Simulation summary

When an O atom (bonded to 2 In and 1 Ga; 3.24 Å from the defect) at interstitial H (charge -1; as a hydroxyl; nearest metals Zn at 2.3 Å, Ga at 2.3 Å, In at 2.6 Å, In at 2.8 Å and In at 2.8 Å) in InGaZnO$_4$ in a low-density amorphous state at 4.75 g/cm³ is calculated with LAK on r²SCAN geometries (remark: such values missed their lab check; a learned potential made the glass; it may ionize in a larger cell; metals trap two of the electrons, and in HSE06 such forms are almost never as stable as charge +1; includes a lasting rearrangement of the glass), the quadrupole coupling C_Q of ¹⁷O is 4.36 MHz.